Task: estimate the DFT-PBEsol result for Ag3NO3S (R3c).
Answer: ΔEf -0.37 eV/atom